W3Nb (space group Cmcm) by DFT-PBEsol → volume 16.1 Å³ per atom